gas-phase dissociative ionization e⁻ + WF5(NEtMe) → WF5⁺ + NEtMe + 2 e⁻ by r2SCAN-D4//ωB97X-D3(BJ) (remark: not checked against measurements) -> thermochemical threshold energy at 0 K 11.95 eV
EtCp* + O* → cyclo[C(CH2CH2)CHCHCHCH]* + OH* on Ru(10-11) by harmonic transition-state theory on rev-vdW-DF2 (remark: this method missed its lab check on barriers) -> log10 of the forward rate constant in s⁻¹ (200 °C, per site at unit coverages) -1.7, log10 of the forward rate constant in s⁻¹ (300 °C, per site at unit coverages) 0.8, log10 of the forward rate constant in s⁻¹ (400 °C, per site at unit coverages) 2.6, log10 of the backward rate constant in s⁻¹ (300 °C, per site at unit coverages) 3.3
the gas-phase dissociation HfCp(NH2)3 → HfCp(NH2)2 + NH2 by ωB97M-V//ωB97X-D3(BJ) (remark: not checked against measurements) -> bond dissociation energy at 0 K 4.42 eV
Sn in place of one Co atom 0.7 Å below the Si-terminated CoSi2(111) surface, Sn relaxes off the site by BEEF-vdW on rescaled rev-vdW-DF2 geometries (remark: the same calculation in rev-vdW-DF2 missed its lab check on pure metals; the thin clean slab is slightly more stable with its upper planes slid) -> substitution energy (Sn taken from solid α-Sn, Co returned to ferromagnetic solid Co) 1.16 eV
Si dangling bond (backed by three N) near the interface of SiO2 on Si3N4, 2.0 Å into the amorphous Si3N4 from interface 1, total charge 0, reaction: Si-H → bare Si + H on a nearby anion by DFT-r2SCAN (remark: one path at one site in one model; the products have a lower arrangement; only H's modes are counted; not checked against measurements) -> zero-point correction to the forward barrier (with hydrogen) -0.068 eV, zero-point correction to the forward barrier (with deuterium) -0.048 eV, zero-point correction to the reverse barrier (with hydrogen) -0.150 eV, zero-point correction to the reverse barrier (with deuterium) -0.106 eV, zero-point correction to the reaction energy (with hydrogen) 0.083 eV, zero-point correction to the reaction energy (with deuterium) 0.059 eV
bond scission in CH2C(C)N* yielding CH2CC* + N* on hexagonal MoSi2(10-11) terminated by Si atoms by r2SCAN+rVV10//rev-vdW-DF2 (remark: not checked against measurements) -> reaction energy (each species adsorbed separately) 0.89 eV
wurtzite AlN(0001) capacitor with short-circuited Mo(110) electrodes, sharp-interface monodomain model, 12 cation planes, Mo (bcc, Im-3m) strained to the film's in-plane cell by PBEsol on r2SCAN+rVV10 geometries (remark: not checked against measurements) -> out-of-plane electric field in the film (negative if it opposes the polarization) 2.2 MV/cm
Si•(Si₂Ge) dangling bond near the HfO2/SiO2/Si0.5Ge0.5(001) interface with the Si0.5Ge0.5 held to the Si in-plane lattice, 0.6 Å into the Si0.5Ge0.5 from interface 4, the lower (001) face of Si0.5Ge0.5 against SiO2, total charge 0, reaction: Si• + H2 → Si-H + H by RPBE (remark: one path at one site in one model; the released atom ends up bonded, not free; the products have a lower arrangement; the same calculation in HSE06 missed its lab check) -> energy of the final state relative to the neutral dangling bond alone and H2 in the gas 0.80 eV
BaSn in No. 63, r2SCAN-optimized geometry with lattice parameters c < a < b by LAK + Boltzmann transport with a constant mean free path (remark: the same calculation in r2SCAN missed its lab check; the mean Hall coefficient's sign depends on the scattering that is assumed; so anisotropic that a polycrystal's value can lie far from the mean) -> ordinary weak-field Hall coefficient at 295 K (negative if electron-like) (field along a) -66.2 ×10⁻¹⁰ m³/C, ordinary weak-field Hall coefficient at 295 K (negative if electron-like) (field along b) 68.3 ×10⁻¹⁰ m³/C, ordinary weak-field Hall coefficient at 295 K (negative if electron-like) (field along c) -59.3 ×10⁻¹⁰ m³/C, ordinary weak-field Hall coefficient at 295 K (negative if electron-like) (averaged over directions) -19.1 ×10⁻¹⁰ m³/C
dissociation of AlH(NCO) into Al(NCO) and H in the gas phase by PBE0-D3(BJ)//ωB97X-D3(BJ) (remark: not checked against measurements) -> bond dissociation energy at 0 K 1.61 eV
Al3Ta in I4/mmm, interstitial N, D022 structure by RPBE (remark: not checked against measurements) -> formation energy relative to that of N's most stable site (extreme Al-rich limit, where a native defect costs no energy) 1.24 eV, formation energy relative to that of N's most stable site (extreme Ta-rich limit, where a native defect costs no energy) 0.00 eV, formation energy relative to that of N's most stable site (chemical potentials midway between their two extremes) 0.23 eV
one N atom replacing one O atom in a-In2O3, O site originally coordinated by three In atoms at 2.02, 2.10 and 2.16 Å by HISS (remark: a learned potential made the glass; not checked against measurements, and a related check on crystals missed; one site in one model) -> reaction energy of filling the O vacancy (negative if favourable) (from ½N2, charge 0 when empty and -1 when filled, Fermi level at the conduction band minimum) 0.98 eV, reaction energy of filling the O vacancy (negative if favourable) (from ½N2, charge +2 when empty and -1 when filled, Fermi level at the conduction band minimum) 1.60 eV
MoO2Cl2-adsorbed hydroxylated m-ZrO2 (-111) surface, 4.5 bridging OH groups/nm², molecular adsorption, coverage 0.75 nm⁻² by RPA@PBEsol//r2SCAN+rVV10 (remark: not checked against measurements; a bond of the surface opens) -> adsorption energy (negative if bound) -2.40 eV
silicon in No. 227, Al replacing Si at the coherent twin interface with (111) twin plane, q = 0, including its carrier, as in heavily doped material by r2SCAN (VASP) -> Bader charge of Al (on the site nearest the fault plane) 1.9 e, shortest Al-Si distance (on the site nearest the fault plane) 2.424 Å, displacement of Al off its site (on the site nearest the fault plane) 0.02 Å, Bader charge of Al (far from the fault) 1.9 e, shortest Al-Si distance (far from the fault) 2.413 Å, displacement of Al off its site (far from the fault) 0.01 Å
amorphous InGaZnO4 surface at a coverage of 6.9 OH per nm², intact adsorbed acetic acid, adsorption density 0.86 nm⁻² by r2SCAN on r2SCAN+rVV10 geometries (remark: one small patch, and a learned potential made the glass; the surface is metastable, as it has a lower form) -> shift of the vacuum level by the adsorbate (relative to the adsorbate-free surface) -0.42 eV
TiI3(ads) → TiI2(ads) + I(ads) on Ti5Si3(0001) with mixed Si/Ti termination by harmonic transition-state theory on rev-vdW-DF2 (remark: this method missed its lab check on barriers; the program warned about an electronic state; the saddle is mainly another motion than the bond's breaking) -> log10 of the backward rate constant in s⁻¹ (300 °C, per site at unit coverages) 7.1